When the reaction 1/2 Cl2(g) → Cl(surface) on (11-20) face of 4H-SiC, initially bare, after uptake of 11.2 Cl per square nanometre (surface unit cell of 1.07 nm²) is calculated with RPBE//r2SCAN+rVV10 (remark: r2SCAN+rVV10 missed its lab check on metals; a rebuilt layer, which a real surface needn't reach), the mean reaction energy (from zero up to this coverage) is -1.57 eV and the mean reaction energy (from 7.5 per nm² up to this coverage) is -1.34 eV.

When the reaction Hf(OCH3)3* + F* → Hf vacancy + HfF(OCH3)3(g) at a top Hf atom (originally bonded to 6 F; already out on the surface, 6.3 Å from its lattice site) on fluorinated m-HfO2(-111) with 18.3 F/nm² (1.31 nm² cell of a rebuilt version of the surface) is calculated with r2SCAN+rVV10 (remark: not checked against measurements; includes a rearrangement of the surface; the surface has many rebuilt forms, and lower ones may exist; the surface is metastable, as it has a lower form), the desorption energy of the etch product is 3.52 eV.

We ran rev-vdW-DF2 on an ordered monolayer of the thiol C6HF5S (R-SH → RS* + ½ H2, R = pentafluorophenyl) on clean Ni(111) (grafting density 3.21 molecules/nm², 2 per simulation cell) (remark: this kind of calculation missed its lab check) and found that its monolayer thickness (from the uncoated surface's top atom to the molecules', not counting H) is 5.8 Å.

We ran r2SCAN ΔSCF on r2SCAN+rVV10 geometries on a Hf atom (bonded to 4 N, and to Cu of the surface) of intact adsorbed Hf(NEtMe)4 on clean Cu(111) (at a coverage of 0.67/nm²) (remark: not checked against measurements; less sure for a transition metal in a compound) and found that its core-level Hf 4f7/2 binding-energy shift (relative to Hf bonded to 4 N in gaseous Hf(NEtMe)4, after adding the adsorbate-free surface's work function) is 0.32 eV, its initial-state part of the Hf 4f7/2 shift (relative to Hf bonded to 4 N in gaseous Hf(NEtMe)4, after adding the adsorbate-free surface's work function) is 2.14 eV and its final-state (screening) part of the Hf 4f7/2 shift (relative to Hf bonded to 4 N in gaseous Hf(NEtMe)4, after adding the adsorbate-free surface's work function) is -1.82 eV.

When a Si atom (bonded to 3 O at 1.61 to 1.64 Å and 1 Si at 2.44 Å; 1.4 Å from the defect's centre; 4.3 Å into the amorphous SiO2 from the interface) at an O vacancy (charge 0; 4.8 Å into the amorphous SiO2 from the interface) in a stack of Al2O3 on SiO2 (both amorphous) is calculated with HSE06 ΔSCF (remark: atoms' shifts narrowly missed their lab check; one small model of the interface; the frozen core made Si's shifts 12% too large in test molecules), the core-level Si 2p binding-energy shift (relative to the mean line inside the amorphous SiO2 without the defect) is -0.71 eV.

When the reaction cyclo[CH2CH2CH2CH2CH]* → cyclo[CH2CH2CH2CHCH]* + H* on Mo/N-terminated β-Mo2N(001) is calculated with harmonic transition-state theory on RPBE//rev-vdW-DF2, the log10 of the forward rate constant in s⁻¹ (200 °C) is 6.9, the log10 of the forward rate constant in s⁻¹ (300 °C) is 7.9, the log10 of the forward rate constant in s⁻¹ (400 °C) is 8.6 and the log10 of the backward rate constant in s⁻¹ (300 °C, per site at unit coverages) is 5.9.

When solid La(C9H19N2)(C5Me5)2 (C9H19N2 has SMILES CCC(=NC(C)C)[N-]C(C)C) (molecular crystal, sp. gr. P21/c, Z(primitive) = 4, assumed isotypic with the Y analogue) is calculated with PBE0-D4//rev-vdW-DF2 (remark: the same calculation in rev-vdW-DF2 missed its lab check on differences between like compounds), the static sublimation energy (no vibrations) is 122.2 kJ/mol, the sublimation enthalpy at 298 K (estimated as the static energy minus 2RT) is 117.2 kJ/mol and the D4 dispersion part of the static sublimation energy is 147.4 kJ/mol.

We ran r2SCAN on an In atom (bonded to 6 O; 3.99 Å from the defect) at interstitial H (charge -1; as a hydroxyl; nearest metals Ga at 2.4 Å, Ga at 2.5 Å, In at 2.5 Å, Ga at 3.3 Å and Ga at 3.5 Å) in amorphous In-Ga-Zn oxide (In:Ga:Zn = 1:4:1) (remark: such values missed their lab check, which had only other elements; a learned potential made the glass; the structure isn't a minimum in HSE06; metals trap two of the electrons, and in HSE06 such forms are almost never as stable as charge +1; includes a lasting rearrangement of the glass; the sign means little, as η is near 1) and found that its quadrupole coupling C_Q of ¹¹⁵In is 108 MHz and its field-gradient asymmetry η is 0.94.

We ran rev-vdW-DF2 on SiClI2_ad → SiI2_ad + Cl_ad on TiSi2(021) (C49 phase, Si termination, axes b > c > a) (remark: the surface itself rearranges) and found that its magnitude of the transition state's imaginary frequency (rigid slab) is 105 cm-1, its net Bader charge on the adsorbate in the transition state is -1.00 e and its zero-point correction to the forward barrier is -0.03 eV.

When the reaction Ru(dmpd)2(g) + 7/3 H2O(g) → Ru(s) + 11/6 Hdmpd(g) + 7/6 CO2(g) + 7/3 H2(g) (Hdmpd: 2,4-dimethyl-1,3-pentadiene, dmpd: 2,4-dimethylpentadienyl) is calculated with rev-vdW-DF2 (remark: this method missed its lab check, putting depositions too far uphill), the electronic reaction energy is 0.02 eV, the reaction free energy with each gas at 1 bar (200 °C) is -1.97 eV, the reaction free energy with each gas at 1 bar (300 °C) is -2.29 eV and the reaction free energy with each gas at 1 bar (400 °C) is -2.62 eV.

When Re diffusion along the Σ3 (111)[1-10] symmetric tilt grain boundary in bcc Mo is calculated with RPBE (remark: the same calculation in r2SCAN missed its lab check), the energy of the substitutional Re above the most stable state of Re there is 0.00 eV, the energy of the pair of substitutional Re and a vacancy on Mo sites above the most stable state of Re there is 0.87 eV and the energy of the Re interstitial or interstitialcy above the most stable state of Re there is 1.02 eV.

When Ru at the Mo/TaN coincidence phase boundary, (110) plane of Mo against the Ta-terminated (0001) plane of WC-type TaN (solute coverage 1 atom per 1.05 nm², 15:14 coincidence cell, 0.4° rotation, TaN strained 1.4% and -0.7%) is calculated with RPBE (remark: not checked against measurements; an idealized interface, with no sites tried inside the TaN), the segregation energy from a substitutional site in bulk Mo (negative if bound) (most stable site) is -0.56 eV.

We ran HSE06 on r2SCAN geometries on an O atom (bonded to 2 Ga and 1 Zn at 1.83 to 2.04 Å) in amorphous In-Ga-Zn-O (In:Ga:Zn = 1:2:1) (quenched structure 5, no defects) (remark: such values missed their lab check; a learned potential made the glass) and found that its quadrupole coupling C_Q of ¹⁷O is 5.17 MHz.

We ran r2SCAN on a V_O–F complex near the SiO2/polar GaN interface (1.4 Å deep in a-SiO2 on N-face GaN (000-1), interface 2) (remark: one site in one model; includes a wider rearrangement of the stack; not checked against measurements) and found that its passivation reaction energy (negative if exothermic) exchanging atoms with F2 molecules (Fermi level at mid-gap of GaN) is -3.79 eV and its passivation reaction energy (negative if exothermic) from HF, releasing 1/2 H2 (Fermi level at mid-gap of GaN) is -0.97 eV.

When the aqueous cleavage of the Ti-N bond of TiF3-NHTi(OH)3 (a cluster model of the oxidised surface of a nitride of Ti) by HF2⁻ (3 further explicit waters, etchant at 1 mol/L, an alternative to the lowest path found, a path on which the metal first binds the new group) is calculated with ωB97M-V/SMD//B3LYP-D4 (remark: this method missed its lab check; rough, as a constrained structure stands in for a saddle; the metal has fewer neighbors than in many solids, so may react far more easily than its film; the metal may hold too few waters; ωB97M-V's barriers on metals are below measured ones; forms with a further bridge, which can be much lower, were left out), the Gibbs energy barrier at 25 °C (largest rise from the reactants or any minimum reached first) is 52.6 kJ/mol.

When the first transition state in the aqueous cleavage of the Si-N bond of SiF3-NHSiF3 (a cluster model of silicon nitride) by water (3 further explicit waters, in pure water, associative path; at this point: Si-O forms) is calculated with B3LYP-D4/C-PCM, the Si-N distance (bond to the leaving group) is 1.686 Å, the magnitude of the imaginary frequency is 31 cm-1, the Si-O distance (forming bond) is 2.628 Å and the angle between the forming bond and the bond to the leaving group is 77 degrees.

When gaseous CrCp(OH) (name: (cyclopentadienyl)(hydroxo)chromium) is calculated with ωB97M-V//ωB97X-D3(BJ), the Cr 3d share of the extra electron's orbital in the relaxed anion is 70 %, the C 2p share of the extra electron's orbital in the relaxed anion is 18 %, the O 2p share of the extra electron's orbital in the relaxed anion is 9 % and the root-mean-square radius of the extra electron's orbital in the relaxed anion is 1.5 Å.

We ran PBEsol on rescaled r2SCAN geometries on the substitutional-interstitial Ru-C pair (Ru on the Cu site) in tetragonal CuAl2 (I4/mcm) (θ-phase, 96 lattice sites per supercell, pair distance 5.74 Å, sharing no host neighbours, C sitting next to 4 Al atoms) (remark: not checked against measurements; may not be converged with the k-mesh) and found that its binding energy (positive if they attract) is 0.001 eV.

We ran r2SCAN ΔSCF on r2SCAN+rVV10 geometries on a surface Cu atom (bonded to O; 1.0 Å below the adsorbate-free surface's top heavy atom; one of 3 alike) beside reacted SiH2(NHtBu)2 (split into C8H21N2Si (on Cu and O) and OH (with O from the slab, with no bond to the surface)) on Cu2O(111) (clean surface) (at a coverage of 0.81/nm²) (remark: its lab check passed, but had no case like this; another termination may be more stable; the surface is metastable, as it has a lower form; includes a rearrangement of the slab; other products may be lower; less sure for a transition metal in a compound) and found that its core-level Cu 2p3/2 binding-energy shift (relative to the substrate's own line) is 0.14 eV, its initial-state part of the Cu 2p3/2 shift (relative to the substrate's own line) is 0.16 eV and its final-state (screening) part of the Cu 2p3/2 shift (relative to the substrate's own line) is -0.02 eV.

When Ag(Nb) in trigonal LiNbO3 is calculated with r2SCAN with HSE06 band edges (remark: less sure for a partly filled d or f shell; the host's gap is unsure), the transition level above valence band (+4/+3) is 0.98 eV, the transition level below conduction band (+4/+3) is 4.05 eV, the transition level above valence band (+3/0) is 1.10 eV, the transition level below conduction band (+3/0) is 3.93 eV, the transition level above valence band (-2/-3) is 2.59 eV and the transition level below conduction band (-2/-3) is 2.44 eV.

When the reaction PH3(g) → PH2* + H* (dissociative adsorption; PH2 goes to the Al atom and H to the N atom) at two bonded surface atoms (bare Al and bare N) on clean AlN(10-10) slab (1.23 nm² surface cell) is calculated with r2SCAN+rVV10 (remark: its k-points omit Γ, so the gap may be too wide), the highest occupied level of the slab (before the step, relative to vacuum) is -5.83 eV and the lowest unoccupied level of the slab (before the step, relative to vacuum) is -2.42 eV.

When Bi(Si) in diamond cubic Si (Fd-3m) (charge 0, spin 1/2, about Td symmetry, nucleus: Si with 4 Si at 2.35 to 2.36 Å, 5.78 Å from the atom with the most spin, mean of 12 alike) is calculated with HSE06 (remark: the cell is far too small for this state), the net spin on the atom (in its Voronoi cell) is 0.004 electrons and the net s spin on the atom (in its PAW sphere) is 0.002 electrons.

When an O atom (bonded to 2 In and 2 Zn at 1.95 to 2.61 Å) in amorphous In-Zn oxide (In:Zn = 1:2) (defect-free, quenched sample 6) is calculated with r2SCAN (remark: such values missed their lab check; a learned potential made the glass), the quadrupole coupling C_Q of ¹⁷O is 1.68 MHz and the field-gradient asymmetry η is 0.47.

We ran harmonic transition-state theory on rev-vdW-DF2 on the reaction SiH3Cl* → SiH2Cl* + H* on Si-terminated MnP-type RhSi(011) (axes b < a < c) precovered with 4.4 PF3 per nm² (1.58 nm² cell) (remark: this method missed its lab check on clean surfaces' barriers; any barrier to entering the layer is left out) and found that its log10 of the reaction probability per collision from the gas (300 °C, if the layer doesn't block it) is -3.3.